formula & space group & case & method & result & measured \\
\hline
cubic Cu$_3$V & #225 & - & PBEsol & density of states within about 0.2 eV of the Fermi energy 0.547 states/eV per atom; average band velocity magnitude at E$_F$ 2.805 10⁵ m/s & - \\
orthorhombic Sc$_2$YSi$_4$ & #71 & - & PBEsol & density of states within about 0.2 eV of the Fermi energy 0.327 states/eV per atom; isotropic shear modulus μ (Hill approximation) 67.91 GPa; Hill Young's modulus E$_H$ 167.8 GPa; VRH Poisson's ratio 0.235; speed of sound (longitudinal, polycrystalline) 7.137 km/s; transverse elastic wave velocity in the polycrystal 4.199 km/s & - \\
tetragonal Al$_5$N$_3$As$_2$ & #139 & - & MS-B86bl & optical reflectivity at a wavelength of 589 nm 29.31 %; k (589 nm) 0.944; refractive index n (λ = 193 nm) 1.717 & - \\
rhombohedral Sb$_8$S$_9$ & #166 & -2.4% uniaxial strain along [1-100] & optPBE-vdW & energy difference ΔE with respect to the unstrained lattice 3.069 meV atom⁻¹; stress along the uniaxial loading direction (positive for tension) -1.526 GPa & - \\
tetragonal AlCoSc$_2$ & #123 & on the lattice of Sc2CoIn & HSE06 & density of states within about 0.2 eV of the Fermi energy 0.346 states/eV per atom; spin polarization ratio near the Fermi energy -7.75 %; largest on-site spin moment 1.718 Bohr magnetons & - \\
tetragonal Mg$_2$SrBaSi$_2$ & #99 & -3.6% uniaxial strain along [100] & BEEF-vdW & density of states within about 0.2 eV of the Fermi energy 0.087 states/eV per atom; energy difference ΔE with respect to the unstrained lattice 8.657 meV atom⁻¹; stress along the uniaxial loading direction (positive for tension) -2.857 GPa & - \\
orthorhombic Sn$_2$ZnMgAs$_4$ & #39 & - & SevenNet-0 (machine-learned potential) & K$_0$ 47 GPa & - \\
tetragonal Bi$_4$Ge$_3$O$_{12}$ & #139 & - & rev-vdW-DF2 & strong-absorption edge at α = 10 × 10⁴ cm⁻¹ 3.478 eV; optical reflectivity at a wavelength of 589 nm 22.36 %; refractive index n (λ = 589 nm) 2.794; k (589 nm) 0.041; refractive index n (λ = 193 nm) 2.414; k (193 nm) 1.934 & Bi4Ge3O12 (I-43d): refractive index 2.15 (undoped) \\
tetragonal SnCd$_2$GeAs$_4$ & #121 & +1.5% shear strain between [110] and [001] & PBEsol & density of states within about 0.2 eV of the Fermi energy 0.111 states/eV per atom; energy difference ΔE with respect to the unstrained lattice 0.598 meV atom⁻¹; τ 0.478 GPa & - \\
p-chloranil (C$_6$Cl$_4$O$_2$) & - & +3% biaxial strain in the (001) plane & rVV10 & energy difference ΔE with respect to the unstrained lattice 1.356 meV atom⁻¹; direction-averaged in-plane stress σ$_{ip}$ (positive for tension) 0.407 GPa & - \\
monoclinic C$_2$HgN$_2$Se$_2$ & #14 & -3% uniaxial strain along [010] & rVV10 & calculated smallest valence-to-conduction band gap at the same k-point 1.907 eV & - \\
tetragonal NbZrO$_4$ & #119 & - & LDA & density of states within about 0.2 eV of the Fermi energy 0.786 states/eV per atom & - \\